Computed values

| formula | symmetry | system | method | remark | result |
|---|---|---|---|---|---|
| LaPd4Sn2 | P4_2/mnm, #136 | (001) surface plane, 8.5 Å film | r2SCAN | - | electronic density of states near the Fermi level (within about 0.2 eV) 0.660 states/eV per atom |
| CrTiCN | P4mm | - | SevenNet-l3i5 (machine-learned potential) | without LO-TO splitting | maximum zone-center phonon frequency (no LO-TO splitting) 863 cm^-1 |
| Ga2Hf2Pt | C2/m, #12 | (001) surface plane, 8.6 Å film | r²SCAN+SOC | - | workfunction 4.03 eV |
| In2Ga4As3Sb3 | P31m | - | HISS+SOC | - | computed electronic band gap 0.33 eV |
| AgHfZr | P4/mmm, #123 | (110) surface plane, 4.5 Å film | LDA | - | computed electronic band gap 0.00 eV |
| TiPt4S3Se7 | P3m1 | As substituting for S (site 1 of 3), 1 in 9 | rev-vdW-DF2 | - | electronic density of states near the Fermi level (within about 0.4 eV) 0.253 states/eV per atom |
| CuHfPd2 | P4/mmm, #123 | (110) surface plane, 4.7 Å film | r²SCAN+rVV10+SOC | doubtful | electronic density of states near the Fermi level (within about 0.2 eV) 0.435 states/eV per atom |
| marcasite-type NiSe2 | - | (100) surface plane, 4.8 Å film | r2SCAN | - | surface energy γ 0.78 J/m2 |